formula	space group	system	method	remark	result
chalcopyrite-type ZnGeP2	-	temperature: 300, mass of: Zn, mass: 9.0	Boltzmann equation in r2SCAN, with Zn's mass set to 9	-	mean lattice thermal conductivity at 300 K by the Boltzmann equation in r2SCAN, with one element's mass changed 50.66 W/(m K); lattice thermal conductivity in its best direction at 300 K by the Boltzmann equation in r2SCAN, with one element's mass changed 50.92 W/(m K); lattice thermal conductivity in its worst direction at 300 K by the Boltzmann equation in r2SCAN, with one element's mass changed 50.53 W/(m K); ratio of the best direction's lattice thermal conductivity to the worst's at 300 K by the Boltzmann equation in r2SCAN, with one element's mass changed 1.01; mean lattice thermal conductivity with one isotope of each element at 300 K by the Boltzmann equation in r2SCAN, with one element's mass changed 58.01 W/(m K); mean width of the phonons, as a share of their frequency, at 300 K by the Boltzmann equation in r2SCAN, with one element's mass changed 0.36 %
Be4Te3Se	P-43m	temperature: 300, mass of: Se, mass: 127.6	Boltzmann equation in r2SCAN, with Se's mass set to 127.6	-	mean lattice thermal conductivity at 300 K by the Boltzmann equation in r2SCAN, with one element's mass changed 49.06 W/(m K); lattice thermal conductivity in its best direction at 300 K by the Boltzmann equation in r2SCAN, with one element's mass changed 49.06 W/(m K); lattice thermal conductivity in its worst direction at 300 K by the Boltzmann equation in r2SCAN, with one element's mass changed 49.06 W/(m K); ratio of the best direction's lattice thermal conductivity to the worst's at 300 K by the Boltzmann equation in r2SCAN, with one element's mass changed 1.00; mean lattice thermal conductivity with one isotope of each element at 300 K by the Boltzmann equation in r2SCAN, with one element's mass changed 69.59 W/(m K); mean width of the phonons, as a share of their frequency, at 300 K by the Boltzmann equation in r2SCAN, with one element's mass changed 0.37 %
Ba3V2S8	I-43d	temperature: 300, mass of: S, mass: 79.0	Boltzmann equation in r2SCAN, with S's mass set to 79	-	mean lattice thermal conductivity at 300 K by the Boltzmann equation in r2SCAN, with one element's mass changed 0.35 W/(m K); lattice thermal conductivity in its best direction at 300 K by the Boltzmann equation in r2SCAN, with one element's mass changed 0.35 W/(m K); lattice thermal conductivity in its worst direction at 300 K by the Boltzmann equation in r2SCAN, with one element's mass changed 0.35 W/(m K); ratio of the best direction's lattice thermal conductivity to the worst's at 300 K by the Boltzmann equation in r2SCAN, with one element's mass changed 1.00; mean lattice thermal conductivity with one isotope of each element at 300 K by the Boltzmann equation in r2SCAN, with one element's mass changed 0.35 W/(m K); mean width of the phonons, as a share of their frequency, at 300 K by the Boltzmann equation in r2SCAN, with one element's mass changed 4.39 %
Zn2SiS2	Imm2	temperature: 300, grain: 20, mass of: Zn, mass: 28.0	Boltzmann equation in r2SCAN, with Zn's mass set to 28	-	mean lattice thermal conductivity at 300 K by the Boltzmann equation in r2SCAN, with one element's mass changed 17.97 W/(m K); lattice thermal conductivity in its best direction at 300 K by the Boltzmann equation in r2SCAN, with one element's mass changed 20.76 W/(m K); lattice thermal conductivity in its worst direction at 300 K by the Boltzmann equation in r2SCAN, with one element's mass changed 15.22 W/(m K); ratio of the best direction's lattice thermal conductivity to the worst's at 300 K by the Boltzmann equation in r2SCAN, with one element's mass changed 1.36; mean lattice thermal conductivity with one isotope of each element at 300 K by the Boltzmann equation in r2SCAN, with one element's mass changed 18.37 W/(m K); mean width of the phonons, as a share of their frequency, at 300 K by the Boltzmann equation in r2SCAN, with one element's mass changed 1.11 %
GdYAl2O6	Pmn2_1	temperature: 300, mass of: Y, mass: 157.2	Boltzmann equation in r2SCAN, with Y's mass set to 157.2	without scattering by spins	mean lattice thermal conductivity at 300 K by the Boltzmann equation in r2SCAN, with one element's mass changed 10.07 W/(m K); lattice thermal conductivity in its best direction at 300 K by the Boltzmann equation in r2SCAN, with one element's mass changed 10.95 W/(m K); lattice thermal conductivity in its worst direction at 300 K by the Boltzmann equation in r2SCAN, with one element's mass changed 8.46 W/(m K); ratio of the best direction's lattice thermal conductivity to the worst's at 300 K by the Boltzmann equation in r2SCAN, with one element's mass changed 1.29; mean lattice thermal conductivity with one isotope of each element at 300 K by the Boltzmann equation in r2SCAN, with one element's mass changed 10.14 W/(m K); lattice thermal conductivity along a at 300 K by the Boltzmann equation in r2SCAN, with one element's mass changed 10.95 W/(m K)
PtSnO3	R-3	temperature: 300, mass of: Pt, mass: 72.6	Boltzmann equation in r2SCAN+rVV10, with Pt's mass set to 72.6	-	mean lattice thermal conductivity at 300 K by the Boltzmann equation in r2SCAN, with one element's mass changed 21.21 W/(m K); lattice thermal conductivity in its best direction at 300 K by the Boltzmann equation in r2SCAN, with one element's mass changed 30.17 W/(m K); lattice thermal conductivity in its worst direction at 300 K by the Boltzmann equation in r2SCAN, with one element's mass changed 3.27 W/(m K); ratio of the best direction's lattice thermal conductivity to the worst's at 300 K by the Boltzmann equation in r2SCAN, with one element's mass changed 9.22; mean lattice thermal conductivity with one isotope of each element at 300 K by the Boltzmann equation in r2SCAN, with one element's mass changed 21.67 W/(m K); mean width of the phonons, as a share of their frequency, at 300 K by the Boltzmann equation in r2SCAN, with one element's mass changed 1.10 %
BeP2N4	R-3	temperature: 300, grain: 20, mass of: Be, mass: 31.0	Boltzmann equation in r2SCAN, with Be's mass set to 31	-	mean lattice thermal conductivity at 300 K by the Boltzmann equation in r2SCAN, with one element's mass changed 67.80 W/(m K); lattice thermal conductivity in its best direction at 300 K by the Boltzmann equation in r2SCAN, with one element's mass changed 90.61 W/(m K); lattice thermal conductivity in its worst direction at 300 K by the Boltzmann equation in r2SCAN, with one element's mass changed 56.39 W/(m K); ratio of the best direction's lattice thermal conductivity to the worst's at 300 K by the Boltzmann equation in r2SCAN, with one element's mass changed 1.61; mean lattice thermal conductivity with one isotope of each element at 300 K by the Boltzmann equation in r2SCAN, with one element's mass changed 67.83 W/(m K); mean width of the phonons, as a share of their frequency, at 300 K by the Boltzmann equation in r2SCAN, with one element's mass changed 0.40 %
Ba2AlTaO6	Fm-3m	temperature: 300, mass of: Ba, mass: 87.6	Boltzmann equation in r2SCAN, with Ba's mass set to 87.6	-	mean lattice thermal conductivity at 300 K by the Boltzmann equation in r2SCAN, with one element's mass changed 8.09 W/(m K); lattice thermal conductivity in its best direction at 300 K by the Boltzmann equation in r2SCAN, with one element's mass changed 8.09 W/(m K); lattice thermal conductivity in its worst direction at 300 K by the Boltzmann equation in r2SCAN, with one element's mass changed 8.09 W/(m K); ratio of the best direction's lattice thermal conductivity to the worst's at 300 K by the Boltzmann equation in r2SCAN, with one element's mass changed 1.00; mean lattice thermal conductivity with one isotope of each element at 300 K by the Boltzmann equation in r2SCAN, with one element's mass changed 8.11 W/(m K); mean width of the phonons, as a share of their frequency, at 300 K by the Boltzmann equation in r2SCAN, with one element's mass changed 1.80 %
MgGa2Si2As4	C2/m	temperature: 300, mass of: Ga, mass: 27.0	Boltzmann equation in r2SCAN+rVV10, with Ga's mass set to 27	-	mean lattice thermal conductivity at 300 K by the Boltzmann equation in r2SCAN, with one element's mass changed 6.67 W/(m K); lattice thermal conductivity in its best direction at 300 K by the Boltzmann equation in r2SCAN, with one element's mass changed 8.39 W/(m K); lattice thermal conductivity in its worst direction at 300 K by the Boltzmann equation in r2SCAN, with one element's mass changed 3.47 W/(m K); ratio of the best direction's lattice thermal conductivity to the worst's at 300 K by the Boltzmann equation in r2SCAN, with one element's mass changed 2.42; mean lattice thermal conductivity with one isotope of each element at 300 K by the Boltzmann equation in r2SCAN, with one element's mass changed 6.74 W/(m K); mean width of the phonons, as a share of their frequency, at 300 K by the Boltzmann equation in r2SCAN, with one element's mass changed 1.41 %
InO	I4/mmm	temperature: 300, mass of: O, mass: 64.0	Boltzmann equation in r2SCAN, with O's mass set to 64	-	mean lattice thermal conductivity at 300 K by the Boltzmann equation in r2SCAN, with one element's mass changed 18.29 W/(m K); lattice thermal conductivity in its best direction at 300 K by the Boltzmann equation in r2SCAN, with one element's mass changed 20.37 W/(m K); lattice thermal conductivity in its worst direction at 300 K by the Boltzmann equation in r2SCAN, with one element's mass changed 14.11 W/(m K); ratio of the best direction's lattice thermal conductivity to the worst's at 300 K by the Boltzmann equation in r2SCAN, with one element's mass changed 1.44; mean lattice thermal conductivity with one isotope of each element at 300 K by the Boltzmann equation in r2SCAN, with one element's mass changed 18.30 W/(m K); mean width of the phonons, as a share of their frequency, at 300 K by the Boltzmann equation in r2SCAN, with one element's mass changed 1.41 %
YWB4	Pbam	temperature: 300, mass of: Y, mass: 110.0	Boltzmann equation in r2SCAN, with Y's mass set to 110	-	mean lattice thermal conductivity at 300 K by the Boltzmann equation in r2SCAN, with one element's mass changed 44.08 W/(m K); lattice thermal conductivity in its best direction at 300 K by the Boltzmann equation in r2SCAN, with one element's mass changed 56.83 W/(m K); lattice thermal conductivity in its worst direction at 300 K by the Boltzmann equation in r2SCAN, with one element's mass changed 34.87 W/(m K); ratio of the best direction's lattice thermal conductivity to the worst's at 300 K by the Boltzmann equation in r2SCAN, with one element's mass changed 1.63; mean lattice thermal conductivity with one isotope of each element at 300 K by the Boltzmann equation in r2SCAN, with one element's mass changed 46.47 W/(m K); mean width of the phonons, as a share of their frequency, at 300 K by the Boltzmann equation in r2SCAN, with one element's mass changed 0.35 %
AlSi2ON3	P21/m	temperature: 300, grain: 20, mass of: Al, mass: 9.0	Boltzmann equation in r2SCAN, with Al's mass set to 9	-	mean lattice thermal conductivity at 300 K by the Boltzmann equation in r2SCAN, with one element's mass changed 148.28 W/(m K); lattice thermal conductivity in its best direction at 300 K by the Boltzmann equation in r2SCAN, with one element's mass changed 252.79 W/(m K); lattice thermal conductivity in its worst direction at 300 K by the Boltzmann equation in r2SCAN, with one element's mass changed 92.49 W/(m K); ratio of the best direction's lattice thermal conductivity to the worst's at 300 K by the Boltzmann equation in r2SCAN, with one element's mass changed 2.73; mean lattice thermal conductivity with one isotope of each element at 300 K by the Boltzmann equation in r2SCAN, with one element's mass changed 152.59 W/(m K); mean width of the phonons, as a share of their frequency, at 300 K by the Boltzmann equation in r2SCAN, with one element's mass changed 0.20 %
AlCr(BO3)2	R-3	temperature: 300, grain: 20, mass of: B, mass: 27.0	Boltzmann equation in r2SCAN, with B's mass set to 27	without scattering by spins	mean lattice thermal conductivity at 300 K by the Boltzmann equation in r2SCAN, with one element's mass changed 39.35 W/(m K); lattice thermal conductivity in its best direction at 300 K by the Boltzmann equation in r2SCAN, with one element's mass changed 41.93 W/(m K); lattice thermal conductivity in its worst direction at 300 K by the Boltzmann equation in r2SCAN, with one element's mass changed 34.19 W/(m K); ratio of the best direction's lattice thermal conductivity to the worst's at 300 K by the Boltzmann equation in r2SCAN, with one element's mass changed 1.23; mean lattice thermal conductivity with one isotope of each element at 300 K by the Boltzmann equation in r2SCAN, with one element's mass changed 40.89 W/(m K); lattice thermal conductivity along a at 300 K by the Boltzmann equation in r2SCAN, with one element's mass changed 41.93 W/(m K)
CuAl4As3TeSe	Imm2	temperature: 300, mass of: Se, mass: 127.6	Boltzmann equation in r2SCAN, with Se's mass set to 127.6	-	mean lattice thermal conductivity at 300 K by the Boltzmann equation in r2SCAN, with one element's mass changed 11.65 W/(m K); lattice thermal conductivity in its best direction at 300 K by the Boltzmann equation in r2SCAN, with one element's mass changed 14.87 W/(m K); lattice thermal conductivity in its worst direction at 300 K by the Boltzmann equation in r2SCAN, with one element's mass changed 5.63 W/(m K); ratio of the best direction's lattice thermal conductivity to the worst's at 300 K by the Boltzmann equation in r2SCAN, with one element's mass changed 2.64; mean lattice thermal conductivity with one isotope of each element at 300 K by the Boltzmann equation in r2SCAN, with one element's mass changed 11.91 W/(m K); mean width of the phonons, as a share of their frequency, at 300 K by the Boltzmann equation in r2SCAN, with one element's mass changed 0.68 %
K2Cd3Te4	Pnma	temperature: 300, mass of: K, mass: 204.4	Boltzmann equation in r2SCAN+rVV10, with K's mass set to 204.4	-	mean lattice thermal conductivity at 300 K by the Boltzmann equation in r2SCAN, with one element's mass changed 0.37 W/(m K); lattice thermal conductivity in its best direction at 300 K by the Boltzmann equation in r2SCAN, with one element's mass changed 0.41 W/(m K); lattice thermal conductivity in its worst direction at 300 K by the Boltzmann equation in r2SCAN, with one element's mass changed 0.31 W/(m K); ratio of the best direction's lattice thermal conductivity to the worst's at 300 K by the Boltzmann equation in r2SCAN, with one element's mass changed 1.32; mean lattice thermal conductivity with one isotope of each element at 300 K by the Boltzmann equation in r2SCAN, with one element's mass changed 0.37 W/(m K); mean width of the phonons, as a share of their frequency, at 300 K by the Boltzmann equation in r2SCAN, with one element's mass changed 4.50 %
MgZr4N6	C2/m	temperature: 300, mass of: Mg, mass: 1.0	Boltzmann equation in r2SCAN, with Mg's mass set to 1	-	mean lattice thermal conductivity at 300 K by the Boltzmann equation in r2SCAN, with one element's mass changed 7.43 W/(m K); lattice thermal conductivity in its best direction at 300 K by the Boltzmann equation in r2SCAN, with one element's mass changed 9.41 W/(m K); lattice thermal conductivity in its worst direction at 300 K by the Boltzmann equation in r2SCAN, with one element's mass changed 5.92 W/(m K); ratio of the best direction's lattice thermal conductivity to the worst's at 300 K by the Boltzmann equation in r2SCAN, with one element's mass changed 1.59; mean lattice thermal conductivity with one isotope of each element at 300 K by the Boltzmann equation in r2SCAN, with one element's mass changed 7.51 W/(m K); mean width of the phonons, as a share of their frequency, at 300 K by the Boltzmann equation in r2SCAN, with one element's mass changed 3.15 %
CaPt3O6	Cmmm	temperature: 300, mass of: Pt, mass: 75.0	Boltzmann equation in r2SCAN, with Pt's mass set to 75	-	mean lattice thermal conductivity at 300 K by the Boltzmann equation in r2SCAN, with one element's mass changed 44.09 W/(m K); lattice thermal conductivity in its best direction at 300 K by the Boltzmann equation in r2SCAN, with one element's mass changed 52.14 W/(m K); lattice thermal conductivity in its worst direction at 300 K by the Boltzmann equation in r2SCAN, with one element's mass changed 37.98 W/(m K); ratio of the best direction's lattice thermal conductivity to the worst's at 300 K by the Boltzmann equation in r2SCAN, with one element's mass changed 1.37; mean lattice thermal conductivity with one isotope of each element at 300 K by the Boltzmann equation in r2SCAN, with one element's mass changed 44.60 W/(m K); mean width of the phonons, as a share of their frequency, at 300 K by the Boltzmann equation in r2SCAN, with one element's mass changed 0.55 %
Be2TeSe	I-42d	temperature: 300, mass of: Be, mass: 24.3	Boltzmann equation in r2SCAN+rVV10, with Be's mass set to 24.3	-	mean lattice thermal conductivity at 300 K by the Boltzmann equation in r2SCAN, with one element's mass changed 40.25 W/(m K); lattice thermal conductivity in its best direction at 300 K by the Boltzmann equation in r2SCAN, with one element's mass changed 40.74 W/(m K); lattice thermal conductivity in its worst direction at 300 K by the Boltzmann equation in r2SCAN, with one element's mass changed 40.00 W/(m K); ratio of the best direction's lattice thermal conductivity to the worst's at 300 K by the Boltzmann equation in r2SCAN, with one element's mass changed 1.02; mean lattice thermal conductivity with one isotope of each element at 300 K by the Boltzmann equation in r2SCAN, with one element's mass changed 46.84 W/(m K); mean width of the phonons, as a share of their frequency, at 300 K by the Boltzmann equation in r2SCAN, with one element's mass changed 0.35 %
GaGeCN	P3m1	temperature: 300, mass of: N, mass: 11.0	Boltzmann equation in r2SCAN, with N's mass set to 11	-	mean lattice thermal conductivity at 300 K by the Boltzmann equation in r2SCAN, with one element's mass changed 188.86 W/(m K); lattice thermal conductivity in its best direction at 300 K by the Boltzmann equation in r2SCAN, with one element's mass changed 199.35 W/(m K); lattice thermal conductivity in its worst direction at 300 K by the Boltzmann equation in r2SCAN, with one element's mass changed 167.86 W/(m K); ratio of the best direction's lattice thermal conductivity to the worst's at 300 K by the Boltzmann equation in r2SCAN, with one element's mass changed 1.19; mean lattice thermal conductivity with one isotope of each element at 300 K by the Boltzmann equation in r2SCAN, with one element's mass changed 375.34 W/(m K); mean width of the phonons, as a share of their frequency, at 300 K by the Boltzmann equation in r2SCAN, with one element's mass changed 0.10 %
BeGaBO4	I-4	temperature: 300, mass of: Ga, mass: 12.0	Boltzmann equation in r2SCAN, with Ga's mass set to 12	-	mean lattice thermal conductivity at 300 K by the Boltzmann equation in r2SCAN, with one element's mass changed 83.09 W/(m K); lattice thermal conductivity in its best direction at 300 K by the Boltzmann equation in r2SCAN, with one element's mass changed 83.70 W/(m K); lattice thermal conductivity in its worst direction at 300 K by the Boltzmann equation in r2SCAN, with one element's mass changed 81.86 W/(m K); ratio of the best direction's lattice thermal conductivity to the worst's at 300 K by the Boltzmann equation in r2SCAN, with one element's mass changed 1.02; mean lattice thermal conductivity with one isotope of each element at 300 K by the Boltzmann equation in r2SCAN, with one element's mass changed 84.01 W/(m K); mean width of the phonons, as a share of their frequency, at 300 K by the Boltzmann equation in r2SCAN, with one element's mass changed 0.42 %
ZnPd3O7	R-3	temperature: 300, mass of: Zn, mass: 24.3	Boltzmann equation in r2SCAN, with Zn's mass set to 24.3	-	mean lattice thermal conductivity at 300 K by the Boltzmann equation in r2SCAN, with one element's mass changed 48.09 W/(m K); lattice thermal conductivity in its best direction at 300 K by the Boltzmann equation in r2SCAN, with one element's mass changed 67.08 W/(m K); lattice thermal conductivity in its worst direction at 300 K by the Boltzmann equation in r2SCAN, with one element's mass changed 10.11 W/(m K); ratio of the best direction's lattice thermal conductivity to the worst's at 300 K by the Boltzmann equation in r2SCAN, with one element's mass changed 6.63; mean lattice thermal conductivity with one isotope of each element at 300 K by the Boltzmann equation in r2SCAN, with one element's mass changed 50.22 W/(m K); mean width of the phonons, as a share of their frequency, at 300 K by the Boltzmann equation in r2SCAN, with one element's mass changed 0.60 %
HfZrO4	Cmmm	temperature: 300, grain: 20, mass of: Hf, mass: 118.7	Boltzmann equation in r2SCAN, with Hf's mass set to 118.7	-	mean lattice thermal conductivity at 300 K by the Boltzmann equation in r2SCAN, with one element's mass changed 20.62 W/(m K); lattice thermal conductivity in its best direction at 300 K by the Boltzmann equation in r2SCAN, with one element's mass changed 27.99 W/(m K); lattice thermal conductivity in its worst direction at 300 K by the Boltzmann equation in r2SCAN, with one element's mass changed 16.74 W/(m K); ratio of the best direction's lattice thermal conductivity to the worst's at 300 K by the Boltzmann equation in r2SCAN, with one element's mass changed 1.67; mean lattice thermal conductivity with one isotope of each element at 300 K by the Boltzmann equation in r2SCAN, with one element's mass changed 20.83 W/(m K); mean width of the phonons, as a share of their frequency, at 300 K by the Boltzmann equation in r2SCAN, with one element's mass changed 1.78 %
Cs3CdGaO4	P2_12_12_1	temperature: 300, mass of: Cs, mass: 39.1	Boltzmann equation in r2SCAN, with Cs's mass set to 39.1	-	mean lattice thermal conductivity at 300 K by the Boltzmann equation in r2SCAN, with one element's mass changed 0.86 W/(m K); lattice thermal conductivity in its best direction at 300 K by the Boltzmann equation in r2SCAN, with one element's mass changed 1.28 W/(m K); lattice thermal conductivity in its worst direction at 300 K by the Boltzmann equation in r2SCAN, with one element's mass changed 0.62 W/(m K); ratio of the best direction's lattice thermal conductivity to the worst's at 300 K by the Boltzmann equation in r2SCAN, with one element's mass changed 2.08; mean lattice thermal conductivity with one isotope of each element at 300 K by the Boltzmann equation in r2SCAN, with one element's mass changed 0.87 W/(m K); mean width of the phonons, as a share of their frequency, at 300 K by the Boltzmann equation in r2SCAN, with one element's mass changed 5.78 %
CuGaTeS	Cc	temperature: 300, mass of: Te, mass: 79.0	Boltzmann equation in r2SCAN, with Te's mass set to 79	-	mean lattice thermal conductivity at 300 K by the Boltzmann equation in r2SCAN, with one element's mass changed 7.68 W/(m K); lattice thermal conductivity in its best direction at 300 K by the Boltzmann equation in r2SCAN, with one element's mass changed 8.72 W/(m K); lattice thermal conductivity in its worst direction at 300 K by the Boltzmann equation in r2SCAN, with one element's mass changed 6.70 W/(m K); ratio of the best direction's lattice thermal conductivity to the worst's at 300 K by the Boltzmann equation in r2SCAN, with one element's mass changed 1.30; mean lattice thermal conductivity with one isotope of each element at 300 K by the Boltzmann equation in r2SCAN, with one element's mass changed 7.73 W/(m K); mean width of the phonons, as a share of their frequency, at 300 K by the Boltzmann equation in r2SCAN, with one element's mass changed 2.03 %
MgAlSiP3	C222	temperature: 300, mass of: Al, mass: 69.7	Boltzmann equation in r2SCAN, with Al's mass set to 69.7	-	mean lattice thermal conductivity at 300 K by the Boltzmann equation in r2SCAN, with one element's mass changed 24.93 W/(m K); lattice thermal conductivity in its best direction at 300 K by the Boltzmann equation in r2SCAN, with one element's mass changed 28.59 W/(m K); lattice thermal conductivity in its worst direction at 300 K by the Boltzmann equation in r2SCAN, with one element's mass changed 20.50 W/(m K); ratio of the best direction's lattice thermal conductivity to the worst's at 300 K by the Boltzmann equation in r2SCAN, with one element's mass changed 1.39; mean lattice thermal conductivity with one isotope of each element at 300 K by the Boltzmann equation in r2SCAN, with one element's mass changed 25.23 W/(m K); mean width of the phonons, as a share of their frequency, at 300 K by the Boltzmann equation in r2SCAN, with one element's mass changed 0.50 %
2H-WS2	P6_3/mmc	temperature: 300, mass of: W, mass: 96.0	Boltzmann equation in r2SCAN+D4, with W's mass set to 96	-	mean lattice thermal conductivity at 300 K by the Boltzmann equation in r2SCAN, with one element's mass changed 92.50 W/(m K); lattice thermal conductivity in its best direction at 300 K by the Boltzmann equation in r2SCAN, with one element's mass changed 136.98 W/(m K); lattice thermal conductivity in its worst direction at 300 K by the Boltzmann equation in r2SCAN, with one element's mass changed 3.55 W/(m K); ratio of the best direction's lattice thermal conductivity to the worst's at 300 K by the Boltzmann equation in r2SCAN, with one element's mass changed 38.62; mean lattice thermal conductivity with one isotope of each element at 300 K by the Boltzmann equation in r2SCAN, with one element's mass changed 97.12 W/(m K); mean width of the phonons, as a share of their frequency, at 300 K by the Boltzmann equation in r2SCAN, with one element's mass changed 0.18 %
V2CrMnSi	R3m	temperature: 300, mass of: Si, mass: 9.0	Boltzmann equation in r2SCAN, with Si's mass set to 9	without scattering by spins	mean lattice thermal conductivity at 300 K by the Boltzmann equation in r2SCAN, with one element's mass changed 129.81 W/(m K); lattice thermal conductivity in its best direction at 300 K by the Boltzmann equation in r2SCAN, with one element's mass changed 137.52 W/(m K); lattice thermal conductivity in its worst direction at 300 K by the Boltzmann equation in r2SCAN, with one element's mass changed 114.37 W/(m K); ratio of the best direction's lattice thermal conductivity to the worst's at 300 K by the Boltzmann equation in r2SCAN, with one element's mass changed 1.20; mean lattice thermal conductivity with one isotope of each element at 300 K by the Boltzmann equation in r2SCAN, with one element's mass changed 136.56 W/(m K); lattice thermal conductivity along a at 300 K by the Boltzmann equation in r2SCAN, with one element's mass changed 137.52 W/(m K)
InAlP2	P-4m2	temperature: 300, mass of: Al, mass: 69.7	Boltzmann equation in r2SCAN+rVV10, with Al's mass set to 69.7	-	mean lattice thermal conductivity at 300 K by the Boltzmann equation in r2SCAN, with one element's mass changed 58.44 W/(m K); lattice thermal conductivity in its best direction at 300 K by the Boltzmann equation in r2SCAN, with one element's mass changed 63.03 W/(m K); lattice thermal conductivity in its worst direction at 300 K by the Boltzmann equation in r2SCAN, with one element's mass changed 49.26 W/(m K); ratio of the best direction's lattice thermal conductivity to the worst's at 300 K by the Boltzmann equation in r2SCAN, with one element's mass changed 1.28; mean lattice thermal conductivity with one isotope of each element at 300 K by the Boltzmann equation in r2SCAN, with one element's mass changed 58.96 W/(m K); mean width of the phonons, as a share of their frequency, at 300 K by the Boltzmann equation in r2SCAN, with one element's mass changed 0.26 %
Sr3LuBi3	P2_13	temperature: 300, mass of: Lu, mass: 138.9	Boltzmann equation in r2SCAN+rVV10, with Lu's mass set to 138.9	-	mean lattice thermal conductivity at 300 K by the Boltzmann equation in r2SCAN, with one element's mass changed 0.65 W/(m K); lattice thermal conductivity in its best direction at 300 K by the Boltzmann equation in r2SCAN, with one element's mass changed 0.65 W/(m K); lattice thermal conductivity in its worst direction at 300 K by the Boltzmann equation in r2SCAN, with one element's mass changed 0.65 W/(m K); ratio of the best direction's lattice thermal conductivity to the worst's at 300 K by the Boltzmann equation in r2SCAN, with one element's mass changed 1.00; mean lattice thermal conductivity with one isotope of each element at 300 K by the Boltzmann equation in r2SCAN, with one element's mass changed 0.65 W/(m K); mean width of the phonons, as a share of their frequency, at 300 K by the Boltzmann equation in r2SCAN, with one element's mass changed 2.01 %
Y2MgHf6O16	R-3	temperature: 300, grain: 20, mass of: Y, mass: 178.5	Boltzmann equation in r2SCAN, with Y's mass set to 178.5	-	mean lattice thermal conductivity at 300 K by the Boltzmann equation in r2SCAN, with one element's mass changed 3.55 W/(m K); mean lattice thermal conductivity with one isotope of each element at 300 K by the Boltzmann equation in r2SCAN, with one element's mass changed 3.55 W/(m K); mean width of the phonons, as a share of their frequency, at 300 K by the Boltzmann equation in r2SCAN, with one element's mass changed 3.90 %; share of the lattice thermal conductivity that is tunnelling between modes at 300 K by the Boltzmann equation in r2SCAN, with one element's mass changed 19.00 %; share of the heat-carrying phonons' scattering that is by four-phonon collisions at 300 K by the Boltzmann equation in r2SCAN, with one element's mass changed 5.0 %; free path beyond which half of the heat is carried at 300 K by the Boltzmann equation in r2SCAN, with one element's mass changed 30.9 nm
Cs2Ag2Cu2TaVTe8	P2	temperature: 300, mass of: Cs, mass: 10.0	Boltzmann equation in r2SCAN+rVV10, with Cs's mass set to 10	-	mean lattice thermal conductivity at 300 K by the Boltzmann equation in r2SCAN, with one element's mass changed 1.19 W/(m K); lattice thermal conductivity in its best direction at 300 K by the Boltzmann equation in r2SCAN, with one element's mass changed 1.69 W/(m K); lattice thermal conductivity in its worst direction at 300 K by the Boltzmann equation in r2SCAN, with one element's mass changed 0.41 W/(m K); ratio of the best direction's lattice thermal conductivity to the worst's at 300 K by the Boltzmann equation in r2SCAN, with one element's mass changed 4.16; mean lattice thermal conductivity with one isotope of each element at 300 K by the Boltzmann equation in r2SCAN, with one element's mass changed 1.20 W/(m K); mean width of the phonons, as a share of their frequency, at 300 K by the Boltzmann equation in r2SCAN, with one element's mass changed 3.10 %
ZnBeO2	I-42d	temperature: 300, grain: 20, mass of: Zn, mass: 9.0	Boltzmann equation in r2SCAN, with Zn's mass set to 9	-	mean lattice thermal conductivity at 300 K by the Boltzmann equation in r2SCAN, with one element's mass changed 77.18 W/(m K); lattice thermal conductivity in its best direction at 300 K by the Boltzmann equation in r2SCAN, with one element's mass changed 80.22 W/(m K); lattice thermal conductivity in its worst direction at 300 K by the Boltzmann equation in r2SCAN, with one element's mass changed 71.12 W/(m K); ratio of the best direction's lattice thermal conductivity to the worst's at 300 K by the Boltzmann equation in r2SCAN, with one element's mass changed 1.13; mean lattice thermal conductivity with one isotope of each element at 300 K by the Boltzmann equation in r2SCAN, with one element's mass changed 78.53 W/(m K); mean width of the phonons, as a share of their frequency, at 300 K by the Boltzmann equation in r2SCAN, with one element's mass changed 0.39 %